When a neutral Co-on-Ru antisite (next to 4 Al, 1 Co, 4 Nb and 5 Ru) in NbRuCoAl (P4mm) (48-atom cell, from the pure elements) is calculated with r2SCAN (remark: not the ground state), the formation energy E_f is 0.82 eV.
When a neutral missing Sb atom (v_Sb) in Ni2AuInSb (P3m1, #156) (45-atom supercell, elemental reference states) is calculated with PBEsol, the formation energy E_f is 2.35 eV.
When the neutral O self-interstitial (O_i) in SrCuTeO6 (P312, #149) (27-atom supercell, elemental reference states) is calculated with r2SCAN, the formation energy E_f is 0.79 eV.
We ran HSE06 on a neutral O interstitial in Mg6MnO8 (Fm-3m) (30-atom cell, from the pure elements) and found that its formation energy E_f is 2.63 eV.
We ran HSE06 on a neutral C antisite on the Sn site (C_Sn) in SnSi5CGe5 (Pmm2, #25) (48-atom supercell, elemental reference states) (remark: doubtful: it includes the strain energy of another functional's geometry) and found that its formation energy E_f is 1.42 eV.
When a neutral missing W atom (v_W) (next to 2 Mo, 4 Ta and 2 W) in Ta2W3Mo2 (C2/m, #12) (28-atom supercell, elemental reference states) is calculated with r2SCAN+SOC (remark: doubtful: it includes the strain energy of another functional's geometry), the formation energy E_f is 3.72 eV.
We ran HSE06+D3(BJ) on a neutral missing S atom (Va_S) (next to 2 Pt and 1 V) in VPtS4 (C2/m, #12) (36-atom supercell, elemental reference states) (remark: doubtful: it includes the strain energy of another functional's geometry) and found that its formation energy E_f is 1.64 eV.
When a neutral missing Mo atom (v_Mo) in Mo4Cr (I4/m, #87) (Mo-rich environment, 25 atoms per supercell) is calculated with PBEsol, the formation energy E_f is 2.91 eV.
We ran MACE-MPA-0+D3(BJ) (machine-learned potential) on a neutral missing I atom (v_I) (site 1 of 3) in Sc2I3 (C2/m, #12) (Sc-rich environment, 30 atoms per supercell) and found that its formation energy E_f is 1.17 eV.
We ran PBEsol on a neutral missing Br atom (v_Br) in Cd3AsCl2Br (Pm, #6) (28-atom supercell, elemental reference states) and found that its formation energy E_f is 3.10 eV.
We ran SevenNet-l3i5+D3(BJ) (machine-learned potential) on a neutral Ga antisite on the Al site (Ga_Al) (site 1 of 3) in In4GaAl3N8 (Cm, #8) (32-atom supercell, elemental reference states) and found that its formation energy E_f is 1.76 eV.
When a neutral missing N atom (v_N) in GaAlNP (P3m1, #156) (36-atom supercell, elemental reference states) is calculated with r2SCAN, the formation energy E_f is 2.76 eV.
We ran HSE06 on a neutral Al antisite on the Pt site (Al_Pt) in PtAgCuAl9 (P4mm, #99) (48-atom supercell, elemental reference states) (remark: doubtful: it includes the strain energy of another functional's geometry) and found that its formation energy E_f is 2.05 eV.
When a neutral Ge antisite on the C site (Ge_C) in Ge3Si2C (P3m1, #156) (54-atom supercell, elemental reference states) is calculated with HSE06 (remark: doubtful: it includes the strain energy of another functional's geometry), the formation energy E_f is -2.44 eV.
We ran r2SCAN on a neutral missing Al atom (v_Al) in YSc2AlN4 (R-3m, #166) (32-atom supercell, elemental reference states) and found that its formation energy E_f is 8.17 eV.
When a neutral Na antisite on the Y site (Na_Y) (site 2 of 2) in NaYO2 (sodium yttrium oxide) (C2/c, #15) (32-atom supercell, elemental reference states) is calculated with PBEsol, the formation energy E_f is 8.86 eV.
We ran r2SCAN+D3(BJ) on a neutral P vacancy (next to 2 B) in AlB2P2As (Cmc21) (72-atom cell, from the pure elements) (remark: doubtful: it includes the strain energy of another functional's geometry) and found that its formation energy E_f is 2.98 eV.
When a neutral As antisite on the B site (As_B) (site 3 of 4) in B3P2As (Pmm2, #25) (24-atom supercell, elemental reference states) is calculated with PBEsol (remark: doubtful), the formation energy E_f is 3.78 eV.
We ran AM05 on a neutral missing Mn atom (v_Mn) in Ta3Mn (Pm-3n, #223) (Mn-rich environment, 32 atoms per supercell) (remark: doubtful: it includes the strain energy of another functional's geometry) and found that its formation energy E_f is 3.55 eV.
We ran r2SCAN+D4 on a neutral missing Cd atom (v_Cd) (site 6 of 6) in Cd6SSe2Te3 (Cm, #8) (36-atom supercell, elemental reference states) (remark: doubtful: it includes the strain energy of another functional's geometry) and found that its formation energy E_f is 3.23 eV.
When a neutral Se vacancy in CdZn3S3Se (Pma2) (32-atom cell, from the pure elements) is calculated with HSE06 (remark: doubtful: it includes the strain energy of another functional's geometry), the formation energy E_f is 3.15 eV.
We ran WC on a neutral H interstitial defect (H_i) in KAgRuF6 (P312, #149) (27-atom supercell, elemental reference states) (remark: doubtful: it includes the strain energy of another functional's geometry) and found that its formation energy E_f is -0.39 eV.
When a neutral Cu interstitial in YNiCuSi2 (I-4m2) (25-atom cell, from the pure elements) is calculated with PET-OMat-S (machine-learned potential), the formation energy E_f is 2.90 eV.
When a neutral Mo-on-Te antisite in Mo2Se3Te (R3m) (24-atom cell, from the pure elements) is calculated with rev-vdW-DF2, the formation energy E_f is 3.98 eV.